formula & system & functional & remark & result \\
\hline
gas-phase reaction YCp2(vinyl) → YCp2 + vinyl & - & ωB97M-V//PBE0-D3(BJ) & not checked against measurements & ΔH_diss(298 K) of the bond 353.3 kJ mol⁻¹; reaction Gibbs energy, ΔrG, at T = 298 K and p = 1 bar 302 kJ mol⁻¹; reaction Gibbs energy, ΔrG, at T = 500 K and p = 1 bar 266 kJ mol⁻¹; reaction Gibbs energy, ΔrG, at T = 700 K and p = 1 bar 231 kJ mol⁻¹ \\
gas-phase reaction InCl3(PMe3) → InCl3 + PMe3 & - & CCSD(T)//PBE0-D3(BJ) & - & ΔH_diss(298 K) of the bond 139.0 kJ mol⁻¹ \\
gas-phase reaction Mn(acac)2 → Mn(acac) + acac & acac: acetylacetonato & ωB97M-V//PBE0-D3(BJ) & not checked against measurements & ΔH_diss(298 K) of the bond 449.1 kJ mol⁻¹; reaction Gibbs energy, ΔrG, at T = 298 K and p = 1 bar 388 kJ mol⁻¹; reaction Gibbs energy, ΔrG, at T = 500 K and p = 1 bar 345 kJ mol⁻¹; reaction Gibbs energy, ΔrG, at T = 700 K and p = 1 bar 302 kJ mol⁻¹ \\
gas-phase reaction AlEt3(PH3) → AlEt3 + PH3 & - & ωB97M-V//PBE0-D3(BJ) & this method missed its lab check & ΔH_diss(298 K) of the bond 43.2 kJ mol⁻¹; reaction Gibbs energy, ΔrG, at T = 298 K and p = 1 bar 2 kJ mol⁻¹; reaction Gibbs energy, ΔrG, at T = 500 K and p = 1 bar -27 kJ mol⁻¹; reaction Gibbs energy, ΔrG, at T = 700 K and p = 1 bar -55 kJ mol⁻¹ \\